First-principles data

A neutral Se vacancy in a sheet of PtSe2 (36-atom cell, Pt-rich) was studied in PET-OMat-S (machine-learned potential), where its formation energy equals 1.24 eV. Within SevenNet-l3i5 (machine-learned potential), zinc-site manganese (MnZn) (site 1 of 2) in ordered Cd0.5Zn0.5S in P3m1 (sublattice concentration 1/8) is found to have a ΔE_sub of 0.30 eV. Within LDA, tin-site indium (InSn) in TiSn2Se6 in P-3m1 (sublattice concentration 1/8) (remark: doubtful: the moment doesn't fit the electron count, so bands are partly filled on this k-mesh) is found to have a calculated gap between the highest occupied and lowest unoccupied levels of 0.000 eV. Within LDA, Sc2In2AlN5(010) in Imm2 (9.2 Å thick) is found to have an electron affinity χ of 3.59 eV.